HSE06 gives rubidium cerium thorium selenide (Rb3Ce3ThSe8) (R-3m, #166) a computed band gap Eg of 3.0 eV.

HSE06 predicts that CsLa3CBr6 (C2/m, #12) has a computed band gap Eg of 0.9 eV.

r²SCAN predicts that Ta2V3Fe (R-3m) has a computed band gap Eg of 0.0 eV.

r2SCAN+rVV10 gives C36H36N2O3Zn (C2) a computed band gap Eg of 2.0 eV.

HSE06 predicts that Na3Rh2VS6 (C2/m) has a computed band gap Eg of 2.1 eV.

HSE06 gives lithium scandium protactinium selenide (Li2Sc2PaSe6) (C2/m, #12) a computed band gap Eg of 1.6 eV.

r²SCAN predicts that the Y-Ga-Sn compound YGaSn2 (P4/mmm, #123) has a computed band gap Eg of 0.0 eV.

HSE06 gives calcium manganese copper arsenide (Ca3Mn2Cu2As4) (P-3m1, #164) a computed band gap Eg of 0.5 eV.

HSE06 predicts that silver platinum fluoride (AgPtF5) (C2/c, #15) has a computed band gap Eg of 1.8 eV.

HSE06 predicts that copper nickel cobalt fluoride (CuNiCoF6) (C2/c, #15) has a computed band gap Eg of 3.3 eV.

HSE06 predicts that lithium uranium fluoride (Li4UF8) (Pnma, #62) has a computed band gap Eg of 3.5 eV.

r2SCAN+rVV10 gives La4YP5 (I4/m) a computed band gap Eg of 0.0 eV.

GW (G₀W₀@r2SCAN) gives Ga3AlP4 (I-42m) a computed band gap Eg of 2.5 eV.

HSE06 predicts that potassium uranium vanadium selenide (K3UV2Se6) (C2/m, #12) has a computed band gap Eg of 1.3 eV.

r²SCAN gives Zr3NiRhIrAl3 (P-6, #174) a computed band gap Eg of 0.0 eV.

r²SCAN gives platinum copper germanide (Pt4Cu5Ge) (P-1, #2) a computed band gap Eg of 0.0 eV.

HSE06 predicts that Na2UO2Se2 (C2/m, #12) has a computed band gap Eg of 1.9 eV.

HSE06 predicts that HfZrTiPd4P4 (Pm, #6) has a computed band gap Eg of 0.0 eV.

r²SCAN gives CaCd5O6 (C2/m) a computed band gap Eg of 0.8 eV.

HSE06 gives Y5Tc2O12 (C2/m) a computed band gap Eg of 1.2 eV.

HSE06 gives indium tantalum oxide (InTaO4) (Pbcn, #60) a computed band gap Eg of 4.8 eV.

r²SCAN gives RuOF2 (P21) a computed band gap Eg of 0.3 eV.

GW (G₀W₀@r2SCAN) predicts that magnesium zinc selenide (MgZnSe2) (R3m, #160) has a computed band gap Eg of 3.4 eV.

HSE06 gives SrAg2RuCl8 (P-1) a computed band gap Eg of 1.2 eV.